Simulation summary

| formula | space group | case | functional | remark | result |
|---|---|---|---|---|---|
| Sn5Si2C | P3m1 | - | HSE06 | without LO-TO splitting | top zone-centre optical mode 704 cm^-1 |
| Cu4TiTe4 | I-42m | +1.5% uniaxial strain along [110], other dimensions held | r2SCAN | - | calculated band gap 1.08 eV |
| Zn2SSe | Pmm2 | - | PBEsol | - | average volume per atom 20.7 Å³ per atom |
| Zr3Ir2AgAl3 | P-62m | - | r2SCAN | - | crystallographic density Dx 8.819 g/cm3; average nearest-neighbor distance 2.707 Å; cell length a 7.325 Å; lattice constant c 3.432 Å; mean distance between the silver site and the 6 closest atoms 2.636 Å |
| Nb3W | Pm-3n | +3.38% shear strain between [001] and [110] | r2SCAN | - | near-Fermi-level density of states (DOS, window half-width ≈ 0.2 eV) 1.145 states/eV per atom; E(ε) − E(0) -0.954 meV atom⁻¹; stress in shear -0.115 GPa |
| HfTaNbC3 | P3m1 | +2.4% biaxial strain in the (11-20) plane, other dimensions held | PBEsol | - | electron-phonon mass enhancement parameter λ 0.666; electron mean free path (EMFP) at 300 K 4.664 nm |
| HfNb2VN4 | P3m1 | - | PET-OMat-S (machine-learned potential) | - | min. optical phonon freq. at Γ (imag. as negative) 88.90 cm^-1 |
| MgB2GeO6 | R-3 | +4.5% biaxial strain in the (11-20) plane | PBEsol | - | E(ε) − E(0) 31.88 meV atom⁻¹; mean in-plane stress σ∥ (positive = tensile) 11.74 GPa |
| Sc2Pd4ZnGa | P4/mmm | - | PBEsol | - | K0 143 GPa |
| YMgLa2 | Fm-3m | - | HSE06 | - | min. optical phonon freq. at Γ (imag. as negative) 88.03 cm^-1 |
| Al2SnSe | I-42d | +2% biaxial strain in the (110) plane | PET-MAD-S 1.6 (machine-learned potential) | - | E(ε) − E(0) 6.885 meV atom⁻¹; mean in-plane stress σ∥ (positive = tensile) 2.032 GPa |
| HfMoGa | I4mm | - | rSCAN | - | calculated band gap 0.00 eV |
| Nb2Pd | Fmmm | +1% biaxial strain in the (100) plane, other dimensions held | r2SCAN | - | near-Fermi-level density of states (DOS, window half-width ≈ 0.2 eV) 0.704 states/eV per atom; ⟨vF⟩ 5.162 10⁵ m/s; E(ε) − E(0) 4.271 meV atom⁻¹; mean in-plane stress σ∥ (positive = tensile) 3.930 GPa |
| Sc2YAl2N5 | R-3m | - | PBEsol | - | Debye temperature derived from elastic moduli 800.0 K |
| VIr2Zn | P4/mmm | -2% biaxial strain in the (001) plane | r2SCAN | - | min. optical phonon freq. at Γ (imag. as negative) 85.94 cm^-1 |
| LiKSO4 | I-4 | on the lattice of LiAgSO4 | DD-RSH-CAM | - | calculated smallest valence-to-conduction band gap at the same k-point 11.25 eV |